{"compound": "low-density amorphous InGaZnO4 (4.75 g/cm³)", "system": "O atom (bonded to 2 Ga and 1 Zn at 1.85 to 2.08 Å), melt-quench model no. 6, without defects", "method": "HSE06 on r2SCAN geometries", "remark": "such values missed their lab check; a learned potential made the glass", "¹⁷O NMR quadrupolar coupling parameter C_Q [MHz]": 5.00}